Computed values

formula, space group, case, functional, adsorption energy of intact CH₄ (r²SCAN) [eV]
Rh₃Tm₂Ge₅(0 0 1) surface, C2/c, -, r²SCAN, -0.19
Pd₅Te(1 1 0) surface, C2/m, -, r²SCAN, -0.14
Bi₁₇RhMg₁₈CaNa₁₇(0 0 1) surface, Cm, -, r²SCAN, -0.08
Th2(CN2)N2, P-3m1, (10-11) surface, r²SCAN, -0.17
TaRhO₄(1 0 0) surface, I4₁md, -, r²SCAN, -0.60
GaIrTm(2 1 0) surface, Pnma, -, r²SCAN, -0.27
Zn₂CaN₂(0001) surface, P3̄m1, -, r²SCAN, -0.08
IrTi₂O₆(1 1 0) surface, P4₂/mnm, -, r²SCAN, -0.71